PET-OMat-S (machine-learned potential) gives TiIrPtAu (space group Pmmm) a modulus of rigidity (Hill average) of 98.56 GPa, a polycrystalline Young's modulus (Hill) of 256.9 GPa, a polycrystalline Poisson's ratio ν (Hill average) of 0.304, a polycrystalline longitudinal elastic wave velocity v$_{l}$ of 4.555 km/s, a polycrystalline transverse sound velocity of 2.419 km/s and an elastic Debye temperature θ$_{D}$ of 322.2 K.